First-principles data

1. Cd2Pb2Sb3 (#12): r2SCAN+rVV10 atomic volume 29.9 Å^3/atom
2. CuTaO3 (#12): r²SCAN atomic volume 13.7 Å^3/atom
3. olivine-type Ca2GeO4, beryllium interstitial: r2SCAN, against HSE06's band edges donor CTL below the CB minimum 2.01 eV, trap depth of the deepest defect level, relative to the nearest band edge 2.01 eV
4. Cd2Ga2O5 (#160): r²SCAN magnetic moment per atom 0.00 μB per atom
5. Sn3F8 (P21/c): r2SCAN+rVV10 ρ 5.12 g cm⁻³, signed distance to the hull of all other phases (positive above) -22 meV/atom, cohesive energy per atom 4.21 eV per atom
6. Ir3S8(3-1-21) slab (#148): r2SCAN+rVV10 specific surface energy 1.14 J/m^2
7. CuInGeS4(101) slab (#82): r²SCAN (remark: may be polar) specific surface energy 0.55 J/m^2
8. Ca2Ga2GeO7 (#4): r²SCAN atomic volume 13.4 Å^3/atom